Calculated properties

r2SCAN+U run on FeGaRuO6 (space group P-31c) finished: phonon contribution to the Helmholtz free energy (T = 50 K) = 69 meV/atom, phonon contribution to the Helmholtz free energy (T = 100 K) = 68 meV/atom, phonon contribution to the Helmholtz free energy (T = 200 K) = 60 meV/atom, phonon contribution to the Helmholtz free energy (T = 298 K) = 46 meV/atom, phonon contribution to the Helmholtz free energy (T = 600 K) = -34 meV/atom, phonon contribution to the Helmholtz free energy (T = 1000 K) = -195 meV/atom
DFT-r2SCAN run on KMn(SeO4)2 (space group P-1) finished: phonon contribution to the Helmholtz free energy (T = 50 K) = 70 meV/atom, phonon contribution to the Helmholtz free energy (T = 100 K) = 68 meV/atom, phonon contribution to the Helmholtz free energy (T = 200 K) = 56 meV/atom, phonon contribution to the Helmholtz free energy (T = 298 K) = 37 meV/atom, phonon contribution to the Helmholtz free energy (T = 600 K) = -56 meV/atom, phonon contribution to the Helmholtz free energy (T = 1000 K) = -235 meV/atom
DFT-r2SCAN run on ZrGeSb (space group No. 129) finished: phonon contribution to the Helmholtz free energy (T = 50 K) = 28 meV/atom, phonon contribution to the Helmholtz free energy (T = 100 K) = 24 meV/atom, phonon contribution to the Helmholtz free energy (T = 200 K) = 4 meV/atom, phonon contribution to the Helmholtz free energy (T = 298 K) = -27 meV/atom, phonon contribution to the Helmholtz free energy (T = 600 K) = -165 meV/atom, phonon contribution to the Helmholtz free energy (T = 1000 K) = -408 meV/atom
r2SCAN+rVV10 run on Y2MgTe4 (space group Fd-3m) finished: phonon contribution to the Helmholtz free energy (T = 50 K) = 22 meV/atom, phonon contribution to the Helmholtz free energy (T = 100 K) = 15 meV/atom, phonon contribution to the Helmholtz free energy (T = 200 K) = -12 meV/atom, phonon contribution to the Helmholtz free energy (T = 298 K) = -50 meV/atom, phonon contribution to the Helmholtz free energy (T = 600 K) = -212 meV/atom, phonon contribution to the Helmholtz free energy (T = 1000 K) = -486 meV/atom
DFT-r2SCAN run on TaIrSi (space group F-43m) finished: phonon contribution to the Helmholtz free energy (T = 50 K) = 39 meV/atom, phonon contribution to the Helmholtz free energy (T = 100 K) = 36 meV/atom, phonon contribution to the Helmholtz free energy (T = 200 K) = 22 meV/atom, phonon contribution to the Helmholtz free energy (T = 298 K) = -3 meV/atom, phonon contribution to the Helmholtz free energy (T = 600 K) = -120 meV/atom, phonon contribution to the Helmholtz free energy (T = 1000 K) = -334 meV/atom
r2SCAN+rVV10 run on Cr2Te2BrCl (space group No. 25) finished: phonon contribution to the Helmholtz free energy (T = 50 K) = 28 meV/atom, phonon contribution to the Helmholtz free energy (T = 100 K) = 23 meV/atom, phonon contribution to the Helmholtz free energy (T = 200 K) = 2 meV/atom, phonon contribution to the Helmholtz free energy (T = 298 K) = -31 meV/atom, phonon contribution to the Helmholtz free energy (T = 600 K) = -173 meV/atom, phonon contribution to the Helmholtz free energy (T = 1000 K) = -422 meV/atom
r2SCAN+U run on Sr6MnIn(BO3)6 (space group P-1) finished: phonon contribution to the Helmholtz free energy (T = 50 K) = 88 meV/atom, phonon contribution to the Helmholtz free energy (T = 100 K) = 86 meV/atom, phonon contribution to the Helmholtz free energy (T = 200 K) = 77 meV/atom, phonon contribution to the Helmholtz free energy (T = 298 K) = 61 meV/atom, phonon contribution to the Helmholtz free energy (T = 600 K) = -19 meV/atom, phonon contribution to the Helmholtz free energy (T = 1000 K) = -177 meV/atom
r2SCAN+U run on MnPtGeO6 (space group P-31c) finished: phonon contribution to the Helmholtz free energy (T = 50 K) = 78 meV/atom, phonon contribution to the Helmholtz free energy (T = 100 K) = 77 meV/atom, phonon contribution to the Helmholtz free energy (T = 200 K) = 71 meV/atom, phonon contribution to the Helmholtz free energy (T = 298 K) = 59 meV/atom, phonon contribution to the Helmholtz free energy (T = 600 K) = -11 meV/atom, phonon contribution to the Helmholtz free energy (T = 1000 K) = -159 meV/atom
DFT-r2SCAN run on MgZnO2 (space group Pmc21) finished: phonon contribution to the Helmholtz free energy (T = 50 K) = 67 meV/atom, phonon contribution to the Helmholtz free energy (T = 100 K) = 66 meV/atom, phonon contribution to the Helmholtz free energy (T = 200 K) = 58 meV/atom, phonon contribution to the Helmholtz free energy (T = 298 K) = 42 meV/atom, phonon contribution to the Helmholtz free energy (T = 600 K) = -40 meV/atom, phonon contribution to the Helmholtz free energy (T = 1000 K) = -206 meV/atom
r2SCAN+U run on lanthanum orthoferrite perovskite (space group No. 62) finished: phonon contribution to the Helmholtz free energy (T = 50 K) = 57 meV/atom, phonon contribution to the Helmholtz free energy (T = 100 K) = 55 meV/atom, phonon contribution to the Helmholtz free energy (T = 200 K) = 44 meV/atom, phonon contribution to the Helmholtz free energy (T = 298 K) = 26 meV/atom, phonon contribution to the Helmholtz free energy (T = 600 K) = -69 meV/atom, phonon contribution to the Helmholtz free energy (T = 1000 K) = -252 meV/atom
DFT-r2SCAN run on La2CuInS5 (lanthanum copper indium sulfide) (space group No. 62) finished: phonon contribution to the Helmholtz free energy (T = 50 K) = 32 meV/atom, phonon contribution to the Helmholtz free energy (T = 100 K) = 28 meV/atom, phonon contribution to the Helmholtz free energy (T = 200 K) = 9 meV/atom, phonon contribution to the Helmholtz free energy (T = 298 K) = -20 meV/atom, phonon contribution to the Helmholtz free energy (T = 600 K) = -154 meV/atom, phonon contribution to the Helmholtz free energy (T = 1000 K) = -389 meV/atom
DFT-r2SCAN run on CuMnZrS4 (space group Imma) finished: phonon contribution to the Helmholtz free energy (T = 50 K) = 36 meV/atom, phonon contribution to the Helmholtz free energy (T = 100 K) = 33 meV/atom, phonon contribution to the Helmholtz free energy (T = 200 K) = 16 meV/atom, phonon contribution to the Helmholtz free energy (T = 298 K) = -11 meV/atom, phonon contribution to the Helmholtz free energy (T = 600 K) = -136 meV/atom, phonon contribution to the Helmholtz free energy (T = 1000 K) = -361 meV/atom
r2SCAN+rVV10 run on Na8SnSb4 (space group Fd-3m) finished: phonon contribution to the Helmholtz free energy (T = 50 K) = 21 meV/atom, phonon contribution to the Helmholtz free energy (T = 100 K) = 15 meV/atom, phonon contribution to the Helmholtz free energy (T = 200 K) = -11 meV/atom, phonon contribution to the Helmholtz free energy (T = 298 K) = -49 meV/atom, phonon contribution to the Helmholtz free energy (T = 600 K) = -208 meV/atom, phonon contribution to the Helmholtz free energy (T = 1000 K) = -480 meV/atom
DFT-r2SCAN run on Heusler Cu2ZrIn finished: phonon contribution to the Helmholtz free energy (T = 50 K) = 25 meV/atom, phonon contribution to the Helmholtz free energy (T = 100 K) = 20 meV/atom, phonon contribution to the Helmholtz free energy (T = 200 K) = -2 meV/atom, phonon contribution to the Helmholtz free energy (T = 298 K) = -35 meV/atom, phonon contribution to the Helmholtz free energy (T = 600 K) = -181 meV/atom, phonon contribution to the Helmholtz free energy (T = 1000 K) = -435 meV/atom
DFT-r2SCAN run on AgCuScF6 (silver copper scandium fluoride) (space group No. 15) finished: phonon contribution to the Helmholtz free energy (T = 50 K) = 45 meV/atom, phonon contribution to the Helmholtz free energy (T = 100 K) = 41 meV/atom, phonon contribution to the Helmholtz free energy (T = 200 K) = 25 meV/atom, phonon contribution to the Helmholtz free energy (T = 298 K) = 0.0 meV/atom, phonon contribution to the Helmholtz free energy (T = 600 K) = -118 meV/atom, phonon contribution to the Helmholtz free energy (T = 1000 K) = -332 meV/atom
r2SCAN+U run on LMP (space group No. 63) finished: phonon contribution to the Helmholtz free energy (T = 50 K) = 85 meV/atom, phonon contribution to the Helmholtz free energy (T = 100 K) = 84 meV/atom, phonon contribution to the Helmholtz free energy (T = 200 K) = 76 meV/atom, phonon contribution to the Helmholtz free energy (T = 298 K) = 63 meV/atom, phonon contribution to the Helmholtz free energy (T = 600 K) = -12 meV/atom, phonon contribution to the Helmholtz free energy (T = 1000 K) = -163 meV/atom
r2SCAN+U run on rhodochrosite (manganese(II) carbonate) (space group No. 167) finished: phonon contribution to the Helmholtz free energy (T = 50 K) = 102 meV/atom, phonon contribution to the Helmholtz free energy (T = 100 K) = 101 meV/atom, phonon contribution to the Helmholtz free energy (T = 200 K) = 93 meV/atom, phonon contribution to the Helmholtz free energy (T = 298 K) = 79 meV/atom, phonon contribution to the Helmholtz free energy (T = 600 K) = 5 meV/atom, phonon contribution to the Helmholtz free energy (T = 1000 K) = -142 meV/atom
DFT-r2SCAN run on Sc4InN3 (scandium indium nitride) (space group No. 194) finished: phonon contribution to the Helmholtz free energy (T = 50 K) = 60 meV/atom, phonon contribution to the Helmholtz free energy (T = 100 K) = 59 meV/atom, phonon contribution to the Helmholtz free energy (T = 200 K) = 50 meV/atom, phonon contribution to the Helmholtz free energy (T = 298 K) = 34 meV/atom, phonon contribution to the Helmholtz free energy (T = 600 K) = -55 meV/atom, phonon contribution to the Helmholtz free energy (T = 1000 K) = -228 meV/atom
r2SCAN+U run on KGe2V3O9 (space group No. 194) finished: phonon contribution to the Helmholtz free energy (T = 50 K) = 71 meV/atom, phonon contribution to the Helmholtz free energy (T = 100 K) = 70 meV/atom, phonon contribution to the Helmholtz free energy (T = 200 K) = 61 meV/atom, phonon contribution to the Helmholtz free energy (T = 298 K) = 45 meV/atom, phonon contribution to the Helmholtz free energy (T = 600 K) = -38 meV/atom, phonon contribution to the Helmholtz free energy (T = 1000 K) = -203 meV/atom
DFT-r2SCAN run on ZnNbO3F (space group No. 12) finished: phonon contribution to the Helmholtz free energy (T = 50 K) = 64 meV/atom, phonon contribution to the Helmholtz free energy (T = 100 K) = 62 meV/atom, phonon contribution to the Helmholtz free energy (T = 200 K) = 52 meV/atom, phonon contribution to the Helmholtz free energy (T = 298 K) = 34 meV/atom, phonon contribution to the Helmholtz free energy (T = 600 K) = -58 meV/atom, phonon contribution to the Helmholtz free energy (T = 1000 K) = -235 meV/atom
r2SCAN+U run on WMoF6 (tungsten molybdenum fluoride) (space group No. 148) finished: phonon contribution to the Helmholtz free energy (T = 50 K) = 51 meV/atom, phonon contribution to the Helmholtz free energy (T = 100 K) = 49 meV/atom, phonon contribution to the Helmholtz free energy (T = 200 K) = 35 meV/atom, phonon contribution to the Helmholtz free energy (T = 298 K) = 13 meV/atom, phonon contribution to the Helmholtz free energy (T = 600 K) = -93 meV/atom, phonon contribution to the Helmholtz free energy (T = 1000 K) = -291 meV/atom
r2SCAN+U run on K3Ni2F7 (space group I4/mmm) finished: phonon contribution to the Helmholtz free energy (T = 50 K) = 42 meV/atom, phonon contribution to the Helmholtz free energy (T = 100 K) = 39 meV/atom, phonon contribution to the Helmholtz free energy (T = 200 K) = 25 meV/atom, phonon contribution to the Helmholtz free energy (T = 298 K) = 1 meV/atom, phonon contribution to the Helmholtz free energy (T = 600 K) = -113 meV/atom, phonon contribution to the Helmholtz free energy (T = 1000 K) = -323 meV/atom
r2SCAN+U run on NaMnCrF6 (sodium manganese chromium fluoride) (space group No. 150) finished: phonon contribution to the Helmholtz free energy (T = 50 K) = 52 meV/atom, phonon contribution to the Helmholtz free energy (T = 100 K) = 50 meV/atom, phonon contribution to the Helmholtz free energy (T = 200 K) = 38 meV/atom, phonon contribution to the Helmholtz free energy (T = 298 K) = 18 meV/atom, phonon contribution to the Helmholtz free energy (T = 600 K) = -83 meV/atom, phonon contribution to the Helmholtz free energy (T = 1000 K) = -274 meV/atom
DFT-r2SCAN run on Zn4InGaO7 (zinc indium gallium oxide) (space group No. 194) finished: phonon contribution to the Helmholtz free energy (T = 50 K) = 62 meV/atom, phonon contribution to the Helmholtz free energy (T = 100 K) = 60 meV/atom, phonon contribution to the Helmholtz free energy (T = 200 K) = 50 meV/atom, phonon contribution to the Helmholtz free energy (T = 298 K) = 33 meV/atom, phonon contribution to the Helmholtz free energy (T = 600 K) = -57 meV/atom, phonon contribution to the Helmholtz free energy (T = 1000 K) = -233 meV/atom